* 0.25 ML O(hcp)/Ru(0001) in the (2×2) phase, reaction SiMe3(NMe2) → SiMe3* + NMe2* (SiMe3(NMe2) = (dimethylamino)trimethylsilane), 1.01 nm² periodic slab, gas held at 10 Pa: transition-state theory on optB88-vdW//r2SCAN+rVV10 (remark: r2SCAN+rVV10 missed its lab check on sticking probabilities; a higher saddle may lie on the way; with estimated vibrations) lg(r_net / s⁻¹) per site, competing pathways excluded, T = 150 °C 0.9, lg(r_net / s⁻¹) per site, competing pathways excluded, T = 250 °C 0.1, lg(r_net / s⁻¹) per site, competing pathways excluded, T = 350 °C -0.4, lg(r_net / s⁻¹) per site, competing pathways excluded, T = 450 °C -1.0
* Al(C2H5)F2* → Al(C2H5)F* + F* on Al/Ni-terminated NiAl(110): harmonic transition-state theory on optB88-vdW//rev-vdW-DF2 (remark: the same calculation in rev-vdW-DF2 missed its lab check on barriers) log10 of the rate constant of the forward reaction in s⁻¹ at 200 °C 5.9, log10 of the rate constant of the forward reaction in s⁻¹ at 300 °C 7.2, log10 of the rate constant of the forward reaction in s⁻¹ at 400 °C 8.1, base-10 logarithm of the per-site reverse rate constant in s⁻¹ at 300 °C and unit coverages 12.5, base-10 logarithm of the reactive sticking coefficient at 300 °C 0.0
* monoclinic HfO2 (P21/c), Nb on Hf's site, charge +1, no free-carrier scattering, 1e20 defects/cm³: HSE06 (partly with r2SCAN force constants) + T-matrix and Boltzmann transport (remark: the same calculation in r2SCAN missed its lab check on dopants that give free carriers; the host's anharmonic force constants fit less well than usual) mode-averaged phonon scattering rate at 1.5 THz due solely to defect-induced mass disorder 0.26 ns⁻¹, mode-averaged phonon scattering rate at 2 THz due solely to defect-induced mass disorder 0.85 ns⁻¹, mode-averaged phonon scattering rate at 3 THz due solely to defect-induced mass disorder 6.1 ns⁻¹, mode-averaged phonon scattering rate at 4 THz due solely to defect-induced mass disorder 24 ns⁻¹, mode-averaged phonon scattering rate at 6 THz due solely to defect-induced mass disorder 37 ns⁻¹, mode-averaged phonon scattering rate at 8 THz due solely to defect-induced mass disorder 49 ns⁻¹
* amorphous In-Ga-Zn oxide (In:Ga:Zn = 1:1:2), O atom (bonded to 3 Ga and 1 Zn; to 2 Ga and 1 Zn without the defect; 3.24 Å from the defect) at an O vacancy (charge 0; the missing O was bonded to 2 Ga and 1 Zn; nearest metals Ga at 1.6 Å, Ga at 1.6 Å, Zn at 2.4 Å, Zn at 3.2 Å and Zn at 3.6 Å): DFT (r2SCAN) (remark: such values missed their lab check; a learned potential made the glass) ¹⁷O quadrupole coupling constant (C_Q) -2.48 MHz, η (EFG) 0.75
* gas-phase dissociative electron attachment e⁻ + TeCl(OiPr) → Te(OiPr) + Cl⁻: ωB97M-V//ωB97X-D3(BJ) (remark: not checked against measurements) thermodynamic energy threshold E_thr at 0 K -0.87 eV
* neutral Zn atom interacting with a neutral Ba atom in vacuum, lowest unrestricted SCF solution located: scalar-relativistic r2SCAN ⟨S²⟩ at 2.2 Å 2.02, ⟨S²⟩ at 2.4 Å 2.03, ⟨S²⟩ at 2.6 Å 2.01, ⟨S²⟩ at 2.8 Å 2.01, ⟨S²⟩ at 3 Å 2.01, ⟨S²⟩ at 3.25 Å 2.01
* vapor-phase elimination of atomic H from C2H5Cl to give CH2ClCH2, parent molecule: chloroethane: B2GP-PLYP-D3(BJ)//ωB97X-D3(BJ) (remark: not checked against measurements) BDE at 0 K 4.21 eV
* a single Rh adatom on Si(100)-(2×1), with one OH and one H on each dimer, and every OH on the same side of the row, including any reaction with the surface: rev-vdW-DF2 (remark: the same calculation in r2SCAN+rVV10 missed its lab check; may include a change of the surface itself; an atom lies within the surface; it reacts with the surface, and a lower structure may well be missing) binding energy relative to the free atom (positive = bound) 5.21 eV
* Zn-site-doped ZnO (P63mc, [Ca]/([Ca]+[Zn]) = 2.78%, N_Ca = 1.2×10²¹ cm⁻³), periodic dopants in charge state q = 0, undoped lattice parameters from r2SCAN: DFT (r2SCAN) (remark: not checked against measurements) mean lattice strain Δa/a on cell relaxation 0.350 %, lattice strain Δc/c₀ at zero stress 0.168 %, relative change in lattice parameter perpendicular to c at zero stress 0.441 %, lattice strain Δa/a0 normalised by the number of dopant atoms per unit volume 2.98 Å³, calculated band gap change due to dopant-induced lattice strain alone -0.012 eV
* hydrogenated amorphous silicon carbonitride (a-SiCN:H, 39 at.% H, Si36N22C28H54 cell), reaction Si-H + HBr → Si-Br + H2 of one molecule with one Si-H bond, at one 1.5 Å bond picked for a low transition state, with the attacked Si bonded to 1 H, 1 N and 2 C, and the leaving H to 1 Si, at the transition state: r2SCAN+rVV10 (remark: the glass is a bond-switching model; the highest of 2 saddles) imaginary normal-mode frequency with the remainder of the glass matrix immobilized 238 1/cm, distance between the attacked Si and the leaving H 2.20 angstrom, r(Si_attacked–Br_molecule) 3.97 angstrom, r(Br_mol···H_transferred) 2.26 angstrom, H–H distance between the leaving and transferred atoms 0.79 angstrom
* InSb (F-43m), substitutional Te on the Sb site at the (111) intrinsic stacking fault, q = +1, with respect to the same defect in the bulk on the polar fault's low-energy side: HSE06 on r2SCAN geometries (VASP) (remark: not checked against measurements; uncertain by about 0.005 eV from the potential step across the fault) site energy at 0.5 Å from the fault center toward the anion face (hexagonal stacking) -0.020 eV, site energy at 3.3 Å from the fault center toward the cation face (hexagonal stacking) -0.011 eV
* layered hexagonal phase of GaN containing calcium at 25% and titanium at 25% of the cation sites, constrained to stay flat, fully relaxed Ga24Ca12Ti12N48 supercell, one special quasi-random structure: DFT (PBEsol) (remark: not checked against measurements) lattice parameter a 3.532 angstrom, unit-cell parameter c 4.564 angstrom
* outward diffusion of Cl at the Al-terminated RuAl(100) surface, 1.4 Cl atoms/nm², from its most stable site up to 2.15 Å deep to that on the surface: BEEF-vdW + harmonic transition-state theory on rescaled rev-vdW-DF2 geometries and vibrations (remark: not checked against measurements; a host atom moved far off its site; a lower route may have been missed; the saddle leads to a state with a displaced host atom) rate constant at 200 °C expressed as log₁₀(k/s⁻¹) 5.2, rate constant at 300 °C expressed as log₁₀(k/s⁻¹) 6.5, rate constant at 400 °C expressed as log₁₀(k/s⁻¹) 7.4
* the gas-phase reaction Ga(NMe2)3 + H2O → Ga(NMe2)2(OH) + HNMe2: ωB97M-V//PBE0-D3(BJ) (remark: not checked against measurements) 298 K reaction enthalpy -22.5 kJ mol⁻¹, reaction Gibbs energy, ΔrG, at T = 298 K and p = 1 bar -35 kJ mol⁻¹, reaction Gibbs energy, ΔrG, at T = 500 K and p = 1 bar -44 kJ mol⁻¹, reaction Gibbs energy, ΔrG, at T = 700 K and p = 1 bar -53 kJ mol⁻¹
* amorphous indium gallium oxide (2:1 In:Ga) with one O replaced by N, parent site O, CN = 3: Ga (1.85 Å), In (2.07 Å), In (2.11 Å): HISS (remark: a learned potential made the glass; not checked against measurements, and a related check on crystals missed; one site in one model; may include the glass's own relaxation) (-1/+1) thermodynamic transition level below the conduction band edge 1.31 eV, (-1/+1) thermodynamic transition level above the valence band edge 2.16 eV
* reactant complex of the gas-phase reaction Hf(CH3)2Cp2 + Si(OH)(CH3)(OSiH3)2 → Hf(OSi(CH3)(OSiH3)2)(CH3)Cp2 + CH4, singlet; second reactant: a molecular model of a silanol beside a methyl; surface modeled: a low-k organosilicate: ωB97X-D3(BJ) Hf–C distance (bond broken in the reaction) 2.27 angstrom, Hf–C Mayer BO (bond cleaved in the reaction) 0.99, H–O distance (bond broken in the reaction) 0.97 angstrom, H–O Mayer BO (bond cleaved in the reaction) 0.86, r(Hf–O) for the bond made in the reaction 4.02 angstrom, bond order (Mayer) of the Hf–O bond formed on going from reactants to products 0.00
* amorphous oxide of In and Zn in the atomic ratio 1:3, In atom (neighbours O at 2.05, 2.06 and 2.11 Å; nearest metal Zn at 3.16 Å; 1.77 Å from the defect) with the most spin in its sphere at an O vacancy (charge +1; the missing O was bonded to 2 In and 2 Zn; nearest metals In at 1.8 Å, In at 2.3 Å, Zn at 2.5 Å, Zn at 2.9 Å and Zn at 2.9 Å): HSE06 on r2SCAN geometries (remark: not checked against measurements; a learned potential made the glass; it may ionize in a larger cell; this method's Ga and In couplings were 30 to 70% too small in two measured radicals; the isotropic part lacks core polarization; this form is never the stable one in HSE06) isotropic ¹¹⁵In HFCC 2756 MHz, principal ¹¹⁵In hyperfine coupling constant of least magnitude 2678 MHz, principal hyperfine parameter Aii of ¹¹⁵In (second largest in magnitude) 2684 MHz, principal hyperfine parameter Aii of ¹¹⁵In (largest in magnitude) 2906 MHz
* amorphous Hf2Si2O5N2, reaction Hf-N + H2O → Hf-OH + H-N of one molecule with one Hf-N bond, at one 2.01 Å bond picked for a low transition state, with the attacked Hf bonded to 3 O and 2 N, and the leaving N to 4 Hf at angles of 96°, 103° and 151° to the bond: transition-state theory on r2SCAN+rVV10 (remark: not checked against measurements; a learned potential made the glass; other bonds change too; the search is unsure in glasses with a metal; the attacked bond doesn't fully break; no tunnelling or back reaction) log10 of the reaction rate constant k in s⁻¹ at 400 °C, starting from the molecular precursor state beside the bond 12.5, common logarithm of the rate per bond in s⁻¹ at sorption equilibrium with 1 bar of gas at 400 °C 10.1, log10 of the reaction rate constant k in s⁻¹ at 900 °C, starting from the molecular precursor state beside the bond 12.8, common logarithm of the rate per bond in s⁻¹ at sorption equilibrium with 1 bar of gas at 900 °C 7.9
* neutral Li atom interacting with a neutral Hf atom in vacuum, lowest electronic state found, relative to the separated-atom limit: scalar-relativistic Hartree-Fock (remark: not checked against measurements; lacks spin-orbit coupling, which matters here) interaction energy ΔE_int at 1.3 Å 10.84 eV, interaction energy ΔE_int at 1.4 Å 7.697 eV, interaction energy ΔE_int at 1.5 Å 5.606 eV, interaction energy ΔE_int at 1.6 Å 4.168 eV, interaction energy ΔE_int at 1.8 Å 2.356 eV, interaction energy ΔE_int at 2 Å 1.292 eV
* AlCl3F* → AlCl2F* + Cl* on Al/Ir-terminated IrAl(110): optB88-vdW//rev-vdW-DF2 (remark: this method puts whole depositions too far uphill) reaction energy E_rxn, non-interacting separate adsorbates -0.40 eV
* Cu (fcc) symmetric tilt GB (Σ83, plane (119), axis [1-10]): RPBE (remark: not checked against measurements; the cut leaves faces that lie above the crystal's plain ones; may depend on the cell's size) work of separation 2.25 J/m^2
* SiH2Cl2 adsorbed on fluorinated rutile SnO2(110), with 4.7 terminal F and 4.7 bridging F per nm², coverage 0.78 per nm², intact: r2SCAN+rVV10 (remark: at best metastable, as a reacted form is lower in r2SCAN+rVV10) adsorption-induced deformation energy of the surface 0.01 eV, E_def(adsorbate) 0.01 eV, interaction term of the adsorption energy, with adsorbate and surface in their deformed geometries -0.39 eV, non-local dispersion part of the adsorption energy -0.22 eV, change in zero-point vibrational energy on adsorption 0.02 eV, highest harmonic vibrational frequency of the adsorbate 2299 1/cm
* amorphous SiO2 with 4.1 OH/nm², band of the Si-O stretch of OH bonded to Si (mixed with the motion of the slab's own bonds; bend of OH bonded to Si; one mode per cell) at the reacting site after the step O-H* + SiHCl3 → O-SiHCl2* + HCl, A_cell = 1.5 nm²: DFT (PBEsol) (remark: one small patch, and a learned potential made the glass; the product may have lower forms) average length of the stretching bonds 1.638 angstrom
* H–I bond cleavage in adsorbed HI, leaving H* and I*, on CoAl(110) with mixed Al/Co termination: RPBE//rev-vdW-DF2 (remark: the saddle is mainly another motion than the bond's breaking) forward barrier Ea,fwd, referenced to the adsorbed reactant 0.06 eV, transition-state energy referenced to the vapour-phase reactant -0.07 eV
* Ir (Fm-3m), Ag diffusing by the vacancy mechanism, occupying the Ir lattice site, associated with a missing Ir atom: PBEsol on r2SCAN geometries (remark: not checked against measurements) migration energy for three-dimensional diffusion 2.70 eV, highest saddle-point energy for solute jumps, relative to the most stable solute–vacancy pair 1.18 eV, solute–vacancy binding energy (positive = attractive) 0.19 eV
* a 4-atom W cluster on bare AlN(10-10), lowest form found, unreacted with the surface: r2SCAN+rVV10 (remark: this method missed its lab check) energy released per atom when isolated adatoms aggregate into the cluster (positive if exothermic) 2.04 eV, single-atom removal energy, referenced to an isolated adatom on the surface 2.55 eV, energy per atom relative to the bulk metal 3.03 eV, per-atom atomisation energy of the adsorbed cluster into gas-phase atoms, leaving the clean slab 5.32 eV, energy required to break up into separate 2- and 2-atom clusters on the surface 2.30 eV
* gas-phase reaction GaF3(PH3) → GaF3 + PH3: a collision-limit estimate on PBE0-D3(BJ) (remark: not checked against measurements) upper limit of log10 k∞ (k∞ in s⁻¹) at 200 °C 7.2, upper limit of log10 k∞ (k∞ in s⁻¹) at 300 °C 8.8, upper limit of log10 k∞ (k∞ in s⁻¹) at 400 °C 10.0
* neutral He atom interacting with a neutral Zn atom in vacuum, lowest electronic state found, positive when Zn carries the partial positive charge: scalar-relativistic r2SCAN dipole moment at R = 0.25 Å -0.17 D, dipole moment at R = 0.3 Å -0.23 D, dipole moment at R = 0.35 Å -0.31 D, dipole moment at R = 0.4 Å -0.40 D, dipole moment at R = 0.45 Å -0.52 D, dipole moment at R = 0.5 Å -0.66 D
* parallel-plate capacitor of wurtzite-type Al0.67Sc0.33N(0001) with both Pt(111) plates grounded, 8 cation planes thick, ordered alloy with zigzag chains of the rarer cation, fcc Pt strained to fit the film, single domain, with 1 N added for each outermost cation at its top interface: LDA on r2SCAN+rVV10 geometries (remark: not checked against measurements; an interface reacted; such voltages were far off in lab checks, mostly with the wrong sign) built-in potential difference at zero D field (electron SBH, top minus bottom) 0.05 V
* gas-phase dissociative ionization e⁻ + GaH(OEt) → GaH + OEt⁺ (rearranged) + 2 e⁻: ωB97M-V//ωB97X-D3(BJ) (remark: not checked against measurements) thermodynamic energy threshold E_thr at 0 K 8.47 eV
* the gas-phase dissociation SbH2(SMe)⁺ → SbH(SMe)⁺ + H: ωB97M-V//ωB97X-D3(BJ) (remark: not checked against measurements) ΔE_diss(0 K) 1.56 eV
* gas-phase dissociative electron attachment e⁻ + TaO(OMe) → Ta(OMe) + O⁻: B2GP-PLYP-D3(BJ)//ωB97X-D3(BJ) (remark: not checked against measurements; spin-contaminated) thermodynamic energy threshold E_thr at 0 K 6.94 eV